Computed values

[r²SCAN] Nb3Au (Pm-3n), Rh substituting for Au, 1 in 8: density of states within about 0.4 eV of the Fermi level = 1.095 states/eV per atom
[r2SCAN+D3(BJ)] tetragonal TiAu2Cu (P4/mmm, No. 123): density of states within about 0.4 eV of the Fermi level = 0.509 states/eV per atom, spin polarisation near the Fermi level = 25.86 %, largest spin moment on one atom = 0.749 μB
[HSE] rhombohedral Ca2IrB (R3m, No. 160), V_B^{0}, periodic cell with 28 atoms: density of states within about 0.4 eV of the Fermi level = 0.450 states/eV per atom
[r2SCAN+SOC] Hf5TiN6 (P2/m), Cl substituting for N (site 4 of 4), 1 in 12: density of states within about 0.4 eV of the Fermi level = 0.326 states/eV per atom
[HSE] CaCo2SiP (I4mm), Fe substituting for Co, 1 in 10: density of states within about 0.4 eV of the Fermi level = 0.236 states/eV per atom
[r2SCAN+rVV10] orthorhombic Fe2Pt3Ni3 (Pmmm, No. 47), H_i^{0}, periodic cell with 32 atoms: density of states within about 0.4 eV of the Fermi level = 0.627 states/eV per atom, spin polarisation near the Fermi level = -60.23 %, net spin moment of the cell = 41.13 μB, largest spin moment on one atom = 3.436 μB
[r2SCAN+SOC] tetragonal Ti2Ga (I4/mmm, No. 139): density of states within about 0.4 eV of the Fermi level = 0.653 states/eV per atom
[r2SCAN+SOC] hexagonal Sc4CuC2Sb (P-6m2, No. 187), V_Sc^{0} (site 2 of 2), periodic cell with 32 atoms: density of states within about 0.4 eV of the Fermi level = 0.352 states/eV per atom
[HSE] Fe4Pt3Ni5 (Pm), neutral Ni vacancy (site 3 of 3), 24-atom cell (remark: doubtful: the cells may be in different spin or electronic states, so their differences needn't come from the stated change): density of states within about 0.4 eV of the Fermi level = 0.294 states/eV per atom, spin polarisation near the Fermi level = -42.63 %, net spin moment of the cell = 36.31 μB, largest spin moment on one atom = 3.522 μB
[MS2] orthorhombic Hf3Ir2PdZnIn2 (Amm2, No. 38): density of states within about 0.4 eV of the Fermi level = 0.480 states/eV per atom
[PBEsol+SOC] EuIrAl4Si2 (P4/mmm): density of states within about 0.4 eV of the Fermi level = 0.592 states/eV per atom, largest spin moment on one atom = 6.455 μB, largest orbital moment on one atom, in size = 0.271 μB
[GGA-PBEsol] tetragonal TaMnIr2 (P4/mmm, No. 123), Hf_Ta, on 1 of 8 sublattice sites: density of states within about 0.4 eV of the Fermi level = 0.760 states/eV per atom, spin polarisation near the Fermi level = -31.11 %, net spin moment of the cell = 15.5 μB, largest spin moment on one atom = 2.208 μB
[vdW-DF3-opt1] bcc V, Pt_V, doped with 6.25% platinum: density of states within about 0.4 eV of the Fermi level = 1.322 states/eV per atom
[GAM] Mg3Y3Rh2Zn (P31m): density of states within about 0.4 eV of the Fermi level = 0.672 states/eV per atom
[r²SCAN] Pt12Co2Ni (I4/m): density of states within about 0.4 eV of the Fermi level = 1.020 states/eV per atom, spin polarisation near the Fermi level = -28.25 %, largest spin moment on one atom = 2.250 μB, energy of mixing from Pt4Ni and Pt4Co in the I4/m structure = -3.607 meV/atom
[HSE] tetragonal LaHf2Ir2 (I4/mmm, No. 139): density of states within about 0.4 eV of the Fermi level = 0.700 states/eV per atom
[mBEEF] tetragonal Au5In (P4/mmm, No. 123), Ni_Au (next to 9 Au and 1 In), on 1 of 20 sublattice sites: density of states within about 0.4 eV of the Fermi level = 0.371 states/eV per atom
[GGA-PBEsol] α′-Ag3In, As_Ag, on 1 of 24 sublattice sites: density of states within about 0.4 eV of the Fermi level = 0.308 states/eV per atom
[DFT-LDA] trigonal PtSSe (P-3m1, No. 164): density of states within about 0.4 eV of the Fermi level = 0.190 states/eV per atom
[r2SCAN+D3(BJ)] hexagonal Mg7Sb (P-6m2, No. 187) (remark: doubtful): density of states within about 0.4 eV of the Fermi level = 0.395 states/eV per atom
[SG4] tetragonal RhPdCu6 (P4/mmm, No. 123), Rh_Pd^{0}, periodic cell with 32 atoms: density of states within about 0.4 eV of the Fermi level = 0.759 states/eV per atom
[r²SCAN] ZrAuNi4 (F-43m) (remark: doubtful: the average over energy may be far from the value at the Fermi level itself, and can even change the other way): density of states within about 0.4 eV of the Fermi level = 0.678 states/eV per atom
[HSEsol] Pd13Tl9 (P-3m1): density of states within about 0.4 eV of the Fermi level = 0.280 states/eV per atom
[r2SCAN+SOC] monoclinic Sn5HgSe6 (C2/m, No. 12), Bi_Sn (site 1 of 3), on 1 of 15 sublattice sites: density of states within about 0.4 eV of the Fermi level = 0.263 states/eV per atom